DFT results

crystal & method & shortest adatom–Ir bond length at the global-minimum site [angstrom] & adatom height at the lowest-energy site, relative to the outermost atom of the clean surface [angstrom] & Bader partial charge at the energetically preferred site [e] & adatom local spin magnetic moment, magnitude, by Hirshfeld analysis at the energetically most favorable site [μB] \\
\hline
one adsorbed Os atom on an Ir(100) substrate & r²SCAN+rVV10 & 2.47 & 1.60 & 0.18 & 1.47 \\